Ga2GeTe [I-42d] by TASK => theoretical E_g^dir − E_g (TASK) 0.00 eV
Ti5CuBi3 [P6_3/mcm], (0001)-oriented surface by r²SCAN => specific surface energy 1.16 J m-2
BaV4O9 [P2/c] by r²SCANh (remark: the magnetic order is undecided) => total magnetic moment per atom 0.00 μB/atom
BaCuScS3 [Cmcm] by HSE => HSE06 maximum zone-center phonon frequency without the non-analytical term correction 317 cm⁻¹, absolute Raman efficiency of the dominant line in the 150 to 450 cm⁻¹ window at the HSE06 level 65.0 10⁻⁹ per cm and steradian, total Raman scattering efficiency in the 150–450 cm⁻¹ range (HSE06, LO modes excluded) 232.7 10⁻⁹ per cm and steradian, integrated intensity of the strongest Raman peak between 150 and 450 cm⁻¹ relative to the whole spectrum (HSE06) 11 %